Computed values

When Mn_Ti in C4Hf3Ti in Cmmm, #65 (on 1 of 4 sublattice sites) is calculated with GGA-PBEsol, the unit-cell edge length a is 6.400 Å, the unit-cell parameter b is 9.052 Å, the lattice constant c is 3.209 Å, the average distance from the dopant site to its 6 nearest neighbors is 2.210 Å and the relative change in mean atomic volume is -0.651 %.
We ran GGA-PBEsol on Ag2In5(001) in C2/m, #12 (14.2 Å slab) and found that its E_vac − E_F is 3.98 eV.
When a neutral Br-on-As antisite (3-fold site) in Sb4As3Br3 in P-1 (40-atom cell, from the pure elements) is calculated with PBE+D3(BJ), the formation enthalpy is -0.36 eV.
We ran PW91 on BCMg(11-20) in P-6m2, #187 (7.1 Å slab) and found that its DOS within ~0.2 eV of E_F is 0.193 states/eV per atom.
When Cd2SeTe(11-20) in P3m1, #156 (8.9 Å slab) is calculated with DFT-LDA, the theoretical electronic band gap is 1.62 eV.
When the (100) surface of rutile VO2 in P42/mnm (6.8 Å film) is calculated with GGA-PBEsol, the avg. NN distance r_NN is 1.825 Å, the slab thickness d between the centres of the outermost atoms is 6.474 Å and the shortest interatomic distance is 1.773 Å.
When O4SiTi(100) in Cmmm, #65 (12.5 Å slab) is calculated with DFT-LDA, the valence band maximum below the vacuum level is 7.89 eV.
When Hf substituting for Zr (site 1 of 2) in Zr4WC5 in R-3m (1 in 16) is calculated with GGA-PBE, the substitutional energy is -0.08 eV.
We ran DFT-LDA on Au_Pd (8-fold site) in CaPd5 in P6/mmm, #191 (on 1 of 30 sublattice sites) (remark: doubtful: it includes the strain energy of another functional's geometry) and found that its substitutional energy is -0.12 eV.
We ran r²SCAN on GaInSb2 in Cm, #8 (remark: doubtful: it includes the strain energy of another functional's geometry) and found that its enthalpy of formation is -0.20 eV per atom.
When NbO12Sr4TaTi2 in I4/mmm, #139 is calculated with GGA-PBEsol, the V/N is 12.5 Å³/atom.
When C2NTaZr2 in I4/mmm, #139 is calculated with r²SCAN, the unit-cell edge length a is 3.258 Å and the lattice constant c is 13.73 Å.